DFT results

crystal	case	method	remark	result
amorphous Ga2O3	reaction Ga-O + H2 → Ga-H + H-O of one molecule with one Ga-O bond, at one 1.87 Å bond picked as typical, with the attacked Ga bonded to 4 O, and the leaving O to 3 Ga at angles of 111° and 121° to the bond	r2SCAN+rVV10	a learned potential made the glass; other bonds change too; reducing the cations instead may be far more favourable; rough, as the saddle's unstable mode wasn't resolved	ΔE_ZPE at the TS (vs. free gas + empty glass) 0.17 eV
amorphous phase of InGaZnO4	reaction In-O + NH3 → In-NH2 + H-O of one molecule with one In-O bond, for one 2.09 Å bond chosen for a low-energy transition state, attacked In bonded to 5 O, leaving O bonded to 1 Zn and 2 In at 93° and 132° to that bond	r2SCAN+rVV10	a learned potential made the glass; other bonds change too; rough, as the saddle's unstable mode wasn't resolved; includes a lasting rearrangement of the glass; a higher saddle may lie on the way	ΔE_ZPE at the TS (vs. free gas + empty glass) 0.04 eV
amorphous TiO2	reaction Ti-O + CH3OH → Ti-OCH3 + H-O of one molecule with one Ti-O bond, at one 2.08 Å bond picked for a low transition state, with the attacked Ti bonded to 5 O, and the leaving O to 2 Ti at an angle of 143° to the bond	r2SCAN+rVV10	a learned potential made the glass; other bonds change too; the attacked bond doesn't fully break	ΔE_ZPE at the TS (vs. free gas + empty glass) -0.01 eV; reaction-energy zero-point correction ΔZPE (free gas and pristine glass as reference) 0.08 eV